{"formula": "alpha-tantalum hemicarbide(10-10) slab", "sg": "P-3m1", "case": "8.0-Å-thick slab", "xc": "DFT-r2SCAN", "γ_surf [J/m^2]": 3.84}
{"formula": "MgO (magnesium oxide)", "sg": "Fm-3m", "case": "(110)-oriented surface, 14.9-Å-thick slab", "lab value": "MgO (Fm-3m): ionisation energy = 9.1 eV (UPS)", "xc": "DFT-PBE", "valence band maximum below the vacuum level [eV]": 4.34}
{"formula": "AsGa6N5", "sg": "P31m", "xc": "DFT-PBE", "a [Å]": 5.816, "lattice parameter c [Å]": 5.460}
{"formula": "CrN3Sr3", "sg": "P63/m", "xc": "DFT-PBE", "atomic volume [Å3/atom]": 19.8}
{"formula": "Ni5Pt3Si8", "sg": "Cm", "case": "neutral silicon-on-nickel antisite (site 2 of 4), periodic cell with 32 atoms", "xc": "DFT-r2SCAN", "density of states within about 0.4 eV of the Fermi energy [states/eV per atom]": 0.285}
{"formula": "NbO4W", "sg": "Cmmm", "xc": "DFT-PBEsol", "elastic-constant Debye temperature TD [K]": 574.0}
{"formula": "Si4GeC3", "sg": "P-43m", "case": "N substituting for Ge, 1 in 4", "xc": "DFT-PBEsol", "a [Å]": 4.563, "mean distance between the dopant and its 4 nearest neighbours [Å]": 1.923, "per-atom volume change ΔV/V0 [%]": -5.649}
{"formula": "MnS8Ta4", "sg": "P63/mmc", "case": "neutral tantalum vacancy (site 2 of 2), relative to the pure elements, supercell of 26 atoms", "xc": "DFT-PBE", "E_f [eV]": 4.59}
{"formula": "Na2HCl", "sg": "R-3m", "case": "(11-20) surface, 5.6 Å film", "xc": "DFT-PBE", "CBM depth below vacuum [eV]": 1.56}
{"formula": "CuSe2Zn(11-20) slab", "sg": "R3m", "case": "3.9-Å-thick slab", "xc": "PBE+D3(BJ)", "work function [eV]": 5.70}
{"formula": "HfSi (hafnium monosilicide)", "sg": "P63/mmc", "xc": "DFT-PBE", "density of states within about 0.2 eV of the Fermi energy [states/eV per atom]": 0.330}
{"formula": "Cd2MgTe3", "sg": "Cm", "xc": "PET-MAD-S 1.6 (machine-learned potential)", "atomic volume [Å3/atom]": 34.6}
{"formula": "VOCl", "sg": "Pmmn", "lab value": "ordered moment = 1.48 μB (orthorhombic, for V, 4 K)", "xc": "DFT (LDA)", "density of states within about 0.2 eV of the Fermi energy [states/eV per atom]": 0.863, "DOS spin polarization near EF [%]": 98.69, "maximum site-projected spin moment [μ_B]": 1.855}
{"formula": "Cs4GeI12Pb2Sn", "sg": "Pm", "xc": "MS2", "remark": "doubtful: it includes the strain energy of another functional's geometry", "formation energy referenced to the Pmc21 phases of Cs2PbSnI6 and Cs2PbGeI6 [meV per atom]": 0.540}
{"formula": "InN2Sc(110) slab", "sg": "P4/mmm", "case": "9.1-Å-thick slab", "xc": "DFT-HSE06", "computed band gap Eg [eV]": 0.98}
{"formula": "Ge6Hf4Ni7", "sg": "Im-3m", "case": "palladium replacing nickel (6-fold site), 7.14% Pd-doped", "xc": "LDA (VWN)", "density of states within about 0.4 eV of the Fermi energy [states/eV per atom]": 0.724}
{"formula": "MoS5SeW2", "sg": "Cm", "case": "freestanding sheet, 2 monolayers", "xc": "PET-MAD-S 1.6+D3(BJ) (machine-learned potential)", "cleaving energy [J/m^2]": 0.50}
{"formula": "H2Mg4O5", "sg": "P-3m1", "xc": "revPBE+D3(BJ)", "directional harmonic mean hole mass ⟨1/mh*⟩⁻¹ [m_0]": 1.108}
{"formula": "GeSe6Sn2", "sg": "P-31m", "case": "freestanding sheet, 2 monolayers", "xc": "DFT-r2SCAN", "average electron effective mass [m_0]": 0.30}
{"formula": "alpha-tellurium dioxide", "case": "neutral tellurium vacancy, O-rich case, periodic cell with 24 atoms", "xc": "DFT-PBE", "remark": "doubtful: it includes the strain energy of another functional's geometry", "E_f [eV]": 1.96}
{"formula": "TaTi2W3(11-20) slab", "sg": "P3m1", "case": "4.5-Å-thick slab", "xc": "EAM (force field)", "γ_surf [J/m^2]": 1.94}
{"formula": "GeSn3", "sg": "Cc", "xc": "DFT-PBEsol", "density of states within about 0.4 eV of the Fermi energy [states/eV per atom]": 0.285, "alloy formation energy referenced to the Ia-3 phases of tin and germanium [meV per atom]": 9.408}
{"formula": "AsGa2P(11-20) slab", "sg": "P3m1", "case": "4.0-Å-thick slab", "lab value": "GaP0.5As0.5 (alloy, F-43m): smallest direct gap = 2.04 eV (polycrystal, 1e+17 carriers per cm³, 300 K, electroreflectance)", "xc": "DFT-PBEsol", "computed minimum direct band gap [eV]": 1.859}
{"formula": "ZnSiPAs", "sg": "R3m", "case": "(11-20) surface, 3.9 Å film", "xc": "SevenNet-l3i5 (machine-learned potential)", "γ_surf [J/m^2]": 0.47}